DFT results

formula	space group	method	result
EuSrGeSe4	Ama2, no. 40	r2SCAN+rVV10	enthalpy of formation -1.49 eV/atom
PdFeYSi2	I-4m2, no. 119	DFT-r2SCAN	avg. Bader charge (Y) 1.75 e; avg. Bader charge (Fe) -0.03 e; avg. Bader charge (Pd) -1.12 e; avg. Bader charge (Si) -0.30 e